Formula & Space group & System & Functional & Remark & Result \\
\hline
theta-Al$_{2}$Cu & I4/mcm & Zn on the Cu site & r2SCAN & not checked against measurements & minimum principal component of the elastic dipole tensor (positive = expansive) 2.8 eV; second-largest principal component of the elastic dipole tensor (positive if the defect expands the lattice) 2.8 eV; largest eigenvalue of the defect force-dipole tensor (positive when the defect expands the lattice) 3.2 eV \\
wurtzite AlN & P6$_{3}$mc & C on the N site, lowest-energy structure taken separately for each charge & HSE06 & not checked against measurements & formation energy relative to the unstrained crystal at -1.5% hydrostatic volume strain, charge -1, Fermi energy at the valence band edge 87 meV; formation energy relative to the unstrained crystal at +1.5% hydrostatic volume strain, charge -1, Fermi energy at the valence band edge -88 meV; formation energy at -2% (001) biaxial strain relative to the unstrained crystal, charge state -1, Fermi level at the valence band maximum 370 meV; formation energy at +2% (001) biaxial strain relative to the unstrained crystal, charge state -1, Fermi level at the valence band maximum -389 meV; change in defect formation energy at -1% strain under uniaxial stress along [100] for charge state -1, most favorable orientation, Fermi level at the VBM 71 meV; change in defect formation energy at +1% strain under uniaxial stress along [100] for charge state -1, most favorable orientation, Fermi level at the VBM -71 meV \\